Computed values

compound, space group, case, theory, remark, surface formation energy [J/m²]
Pd4Cu3In2, C2/m, "(010) surface, 4.0 Å film", optB88-vdW, doubtful: it includes the strain energy of another functional's geometry, 1.43
VPt5Ni6, Immm, "(001) surface, 11.3 Å thin film", PET-OMat-S (machine-learned potential), -, 1.93
RuIr3, R-3m, "(11-20) surface, 12.1 Å thin film", BLYP, doubtful: it includes the strain energy of another functional's geometry, 2.36
HfTiCu, P4/nmm, "(110) surface, 10.8 Å thin film", DFT-HSE06, doubtful: it includes the strain energy of another functional's geometry, 2.12
Tl2Cu2HfS4, C2/m, "(010) surface, 5.6 Å thin film", N12, doubtful: it includes the strain energy of another functional's geometry, 0.37
Pt3Si, Pnma, "(001) surface, 13.8 Å film", DFT-PBEsol, -, 2.02
Fe5PtPdNi3, Amm2, "(010) surface, 3.6 Å thin film", PET-OMat-S (machine-learned potential), -, 2.20
Zr3O, P6322, "(11-20) surface, 5.6 Å thin film", DFT-HSE06, doubtful: it includes the strain energy of another functional's geometry, 2.26
CaLa2Pt2, P4/mbm, "(100) surface, 7.9 Å thin film", r2SCAN+SOC, doubtful: it includes the strain energy of another functional's geometry, 0.80
YNiGeSi, Cmcm, "(001) surface, 4.0 Å film", PET-OMat-S (machine-learned potential), -, 1.27
AcZnAsO, P4/nmm, "(100) surface, 8.3 Å thin film", rSCAN, doubtful: it includes the strain energy of another functional's geometry, 0.86
Sc2TiMnSi2, P-4m2, "(001) surface, 7.0 Å thin film", PBEsol+SOC, -, 1.21